[r2SCAN] ZnYSbO (P4/nmm, No. 129): calculated smallest direct gap = 0.811 eV
[MN12-SX] Zn₂CdSe₂Te (P3m1, No. 156): calculated smallest direct gap = 0.708 eV
[GW (G₀W₀@HSE06)] Zn₂NaRbP₂ (P3̄m1, No. 164): calculated smallest direct gap = 1.847 eV
[HSE06] half-Heusler PdTiGe, under biaxial strain of +1.5% in the (110) plane: calculated smallest direct gap = 1.806 eV, energy relative to the unstrained cell = 6.128 meV/atom, mean in-plane stress, positive in tension = 3.617 GPa